Computed values

formula, space group, case, method, remark, atomic volume [Å³/atom]
rhombohedral Co3FeSc2, No. 166, +1.6% biaxial strain in the (0001) plane, LDA, doubtful, 12.7
orthorhombic CN2O3Ti12, No. 35, at 10 GPa, MACE-MPA-0 (machine-learned potential), -, 11.9
orthorhombic PbSnTe2, No. 25, -, r2SCAN, -, 33.9
SrNi2Ga2, P4/nmm, -, PBEsol, -, 17.2
PtAu8, I4/mmm, -, PET-OMAD-S (machine-learned potential), -, 16.7
rhombohedral CoIrSi2W2, No. 166, -, HSE06, -, 15.7
hexagonal C2GaSiZr4, No. 187, -, PBEsol, -, 16.2
monoclinic Ge2Ni3Ru3Si2, No. 8, -, PBEsol, -, 13.5